ordered Cu2Zn0.5Cd0.5SnS4 (C2), -1% biaxial strain in the (001) plane; HSE06 hybrid DFT; calculated energy gap 1.4 eV
Al3Ga3S6TeSe2 (Cm), +1% biaxial strain in the (001) plane; HSE06 hybrid DFT; calculated energy gap 1.6 eV
VGeO4 (Pmmm); HSE06 hybrid DFT (remark: doubtful); calculated energy gap 0.9 eV
C10H4N2S2 (P21/c), +3% biaxial strain in the (010) plane, other dimensions held; DD-r2SCANH; calculated energy gap 4.0 eV
C8H12O4 (P-1), at 6 GPa; rVV10; calculated energy gap 3.0 eV
SrPd3B (Imma), on the lattice of SrNi3B; HISS; calculated energy gap 0.0 eV
Zn4HfGeO8 (C2/m); HSE06 hybrid DFT; calculated energy gap 3.3 eV
Sr2MnNbO6 (I4/m); SOGGA (remark: doubtful: it relaxed to a cell whose proportions differ from the given one's by over 8%); calculated energy gap 0.0 eV
ZrCu4Al8 (I4/mmm); r2SCAN-L; calculated energy gap 0.0 eV
Sr3Sc2O7 (I4/mmm); DFT (PBEsol); calculated energy gap 0.0 eV
C28H26N4S4 (P-1), at 4.5 GPa; rVV10 (remark: doubtful: the cell isn't fully relaxed); calculated energy gap 0.6 eV
Sc4Ag2AuAl (R-3m); DFT-LDA; calculated energy gap 0.0 eV
ordered Mg0.5Cd0.5S (Pmc21); HSE06 hybrid DFT; calculated energy gap 3.3 eV
Ba2CdF6 (I4/mmm), on the lattice of Ba2MgF6; HSE06 hybrid DFT; calculated energy gap 5.6 eV
SrSb4O6Br2 (I4/mmm), +1.5% biaxial strain in the (001) plane; HSE06+D3; calculated energy gap 0.8 eV
Al2Te2S3 (C2/m), on the lattice of Ga2Te2S3; HSE06+D3; calculated energy gap 1.3 eV
MgBeZn2Se4 (I-42m); HSE06 hybrid DFT; calculated energy gap 3.2 eV
NbW3S4Se4 (P-6m2), -2% biaxial strain in the (0001) plane; TM; calculated energy gap 0.0 eV
chalcopyrite AgInSe2 (I-42d), +2.4% uniaxial strain along [001]; evGW0@r2SCAN; calculated energy gap 0.7 eV [lab value: unstrained AgInSe2 (chalcopyrite, I-42d): band gap 1.24 eV (300 K)]
NiCu6Zn (P4/mmm), +1.5% biaxial strain in the (001) plane; HSE06 hybrid DFT; calculated energy gap 0.0 eV
ordered Mg0.4Cd0.2Zn0.4Se (I-4m2), +2.4% uniaxial strain along [100]; r2SCANh; calculated energy gap 2.6 eV
C14H10P4 (P-1); revPBE0; calculated energy gap 3.5 eV
Sn2ZnO2Cl2 (C2/m); DFT (PBEsol); calculated energy gap 2.1 eV
C5RuSe5 (C2/c), at 2 GPa; rVV10; calculated energy gap 0.8 eV
TiInSn (Cmcm); r2SCAN meta-GGA; calculated energy gap 0.0 eV
ordered Hf0.6Ti0.4Se1.8Te0.2 (P3m1), -4.5% uniaxial strain along [11-20], other dimensions held; r2SCAN+D3(BJ); calculated energy gap 0.0 eV
methylammonium hexafluorosilicate (C2/c); BEEF-vdW; calculated energy gap 6.4 eV
Mg3Cu4Sn (I4/mmm), on the lattice of Mg3Cu4Al; HSE06 hybrid DFT; calculated energy gap 0.0 eV
LiLa2FeO6 (R-3), +1.5% uniaxial strain along [0001], other dimensions held; mBJ (remark: not the ground state); calculated energy gap 1.6 eV
Cr2NiCu (P4/mmm); r2SCAN meta-GGA; calculated energy gap 0.0 eV
Hf4ZrSnN8 (Amm2), -1.2% uniaxial strain along [010]; r2SCAN meta-GGA; calculated energy gap 0.4 eV
ordered Cd0.4Hg0.2Zn0.4Te (R3m), R3m order with 10% unlike pairs; r2SCAN meta-GGA; calculated energy gap 0.5 eV